First-principles data

| Formula | Space group | Functional | Permittivity at 633 nm (ε1) | Permittivity at 633 nm (ε2) |
|---|---|---|---|---|
| tetragonal SnPd6Mg | #123 | r2SCAN | -7.7 | 25 |